{"compound": "CsAsH2", "space_group": "P4/mbm", "method": "r2SCAN+rVV10", "ΔEf [eV atom⁻¹]": -0.3}